Computed values

ωB97M-V/C-PCM//B3LYP-D4 run on scission of the Si-N bond of Si(OH)3-N(SiH3)2 (a Si3N4 model cluster) by NH2O⁻ in aqueous solution, associative attack at 1 molar etchant, with 3 more water molecules included explicitly (remark: this method missed its lab check; the change with temperature is unreliable; ωB97M-V's Si-N barriers are far below those from measured etch rates) finished: log₁₀(k_TST/s⁻¹) per bond (80 °C, [etchant] = 1 M) = 1.6